Calculated properties

| Crystal | Symmetry | Method | Result |
|---|---|---|---|
| Na5Mg10In4GaTe20 | #31 | r2SCAN+rVV10 | ρ 4.06 g/cm^3; signed distance to the hull of all other phases (positive above) 23 meV per atom; atomization energy per atom 3.03 eV/atom |
| Li3Hf7Ir7Cu3Ga3Sb4 | R3 | r2SCAN meta-GGA | ρ 12.94 g/cm^3; atomization energy per atom 5.49 eV/atom |
| Cs6KCaV2SbO8 | P63/mmc | r2SCAN meta-GGA | ρ 3.67 g/cm^3; atomization energy per atom 4.36 eV/atom |
| LiAg2SbS4 | #82 | r2SCAN+rVV10 | ρ 4.29 g/cm^3; signed distance to the hull of all other phases (positive above) 22 meV per atom; atomization energy per atom 3.32 eV/atom |